Simulation summary

According to PBEsol, harmonic, Ho$_3$GaC (space group No. 221) (at: R) has a lowest optical phonon at Γ (negative if imaginary) by PBEsol of 59 cm⁻¹, a highest phonon at Γ without the LO shift by PBEsol of 288 cm⁻¹, a lowest phonon among the waves that double the cell (negative if imaginary) by PBEsol of -30 cm⁻¹, a most imaginary phonon (negative, or 0 if there is none) by PBEsol of -30 cm⁻¹, a top of the phonon spectrum by PBEsol of 538 cm⁻¹ and a lowest phonon at R (negative if imaginary) by PBEsol of -30 cm⁻¹.

According to PBEsol, harmonic, ZrNbGaC (space group No. 187) has a lowest optical phonon at Γ (negative if imaginary) by PBEsol of 76 cm⁻¹, a highest phonon at Γ without the LO shift by PBEsol of 615 cm⁻¹, a lowest phonon among the waves that double the cell (negative if imaginary) by PBEsol of 43 cm⁻¹, a most imaginary phonon (negative, or 0 if there is none) by PBEsol of 0 cm⁻¹, a top of the phonon spectrum by PBEsol of 636 cm⁻¹ and a mean phonon frequency by PBEsol of 287 cm⁻¹.

According to PBEsol, harmonic, NaRh$_2$As$_2$ (space group No. 139) (element: Na) has a lowest optical phonon at Γ (negative if imaginary) by PBEsol of 112 cm⁻¹, a highest phonon at Γ without the LO shift by PBEsol of 267 cm⁻¹, a lowest phonon among the waves that double the cell (negative if imaginary) by PBEsol of 14 cm⁻¹, a most imaginary phonon (negative, or 0 if there is none) by PBEsol of 0 cm⁻¹, a top of the phonon spectrum by PBEsol of 274 cm⁻¹ and a mean phonon frequency by PBEsol of 162 cm⁻¹.

At the PBEsol, harmonic level, actinium(III) fluoride (space group No. 59) shows a lowest optical phonon at Γ (negative if imaginary) by PBEsol of 93 cm⁻¹, a highest phonon at Γ without the LO shift by PBEsol of 406 cm⁻¹, a lowest phonon among the waves that double the cell (negative if imaginary) by PBEsol of -84 cm⁻¹, a most imaginary phonon (negative, or 0 if there is none) by PBEsol of -84 cm⁻¹ and a top of the phonon spectrum by PBEsol of 445 cm⁻¹.